Simulation summary

| formula | case | theory | remark | result |
|---|---|---|---|---|
| Ge_Ni defect 1.4 Å beneath the Al-terminated (100) surface of NiAl | - | BEEF-vdW on rescaled rev-vdW-DF2 geometries | the same calculation in rev-vdW-DF2 missed its lab check on pure metals; the clean slab may be magnetic; metastable, as the impurity lies over 1 eV lower away from the site | substitution energy of Ge for Ni relative to solid Ge and ferromagnetic bulk Ni 2.27 eV |
| amorphous oxide with a metal composition of In:Ga:Zn = 10:1:1 | In atom (with a share of the trapped electrons; neighbours O at 2.13, 2.14 and 2.19 Å; nearest metal In at 3.00 Å; 2.39 Å from the defect) at interstitial H (charge -1; as a hydroxyl; nearest metals In at 2.4 Å, In at 2.5 Å, In at 2.6 Å, In at 2.7 Å and In at 2.9 Å) | r2SCAN ΔSCF | not checked against measurements; a learned potential made the glass; the structure isn't a minimum in HSE06; it may ionize in a larger cell; metals trap two of the electrons, and in HSE06 such forms are almost never as stable as charge +1; includes a lasting rearrangement of the glass; without the cell's charged background, about 0.2 eV higher per unit of positive charge | ΔBE(In 3d) relative to the In mean in the defect-free film -0.22 eV |
| SiHF adsorbed on Si/Ti-terminated Ti5Si3(0001) | - | rev-vdW-DF2 | the program warned about an electronic state | Bader charge on the adsorbate (net) -0.95 e; adsorption-induced work function change at a coverage of one adsorbate per 1.44 nm² 0.19 eV; top harmonic vibrational frequency of the adsorbed species 1667 1/cm |
| initially clean InP(110) after adsorption of 12.2 H atoms per nm² | surface area of 1.47 nm² per cell | r2SCAN+rVV10 | a rebuilt layer, which a real surface needn't reach | ⟨q_Bader⟩ before modification, lifted surface P bonded to 3 added H -0.82 e; average Bader atomic charge after the modification, for lifted surface P bonded to 3 of the added H 1.62 e; mean intact P–In back-bond length prior to modification for a raised surface P atom that binds 3 added H 2.509 angstrom; P–In bond length following modification, averaged over the intact back bonds of raised surface P bonded to 3 added H 2.712 angstrom |
| the gas-phase reaction BiH2Cl → BiH + HCl | - | ωB97M-V | - | imaginary frequency of the transition state (absolute value) 883 1/cm; TS Bi-H bond distance (cleaving bond) 2.008 angstrom; TS Bi-Cl bond distance (cleaving bond) 2.725 angstrom; r‡(Cl···H), forming 1.507 angstrom |
| surface reaction CHCO_ads → CH_ads + CO_ads over Ir(111) | - | RPBE//rev-vdW-DF2 | not checked against measurements | reaction energy with each species adsorbed separately -1.37 eV |
| Se-doped GaN (P63mc, 2.78% of N sites substituted, 1.2×10²¹ cm⁻³) | periodic dopants in the neutral charge state, lattice vectors of the r2SCAN-relaxed undoped host, spin-orbit effects omitted | TASK on r2SCAN geometries | the same calculation in HSE06 missed its lab check | EF − EV 4.233 eV; upward shift of the absorption onset energy 1.438 eV; m*_opt (electrons) 0.452 m_e; unscreened free-carrier plasma energy 1.93 eV |
| amorphous SiO2 with one OH group to six Si (modelled as Si36O75H6) | one Kr atom | transition-state theory on rev-vdW-DF2 on r2SCAN+rVV10 geometries | not checked against measurements; the glass is a bond-switching model; may hold only below about 10^5 Pa; uncertain by an order of magnitude or more; a real film may be far more permeable | log10 P (P in mol m⁻¹ s⁻¹ Pa⁻¹, dilute gas, 25 °C, median of 5 cells) -38.4 |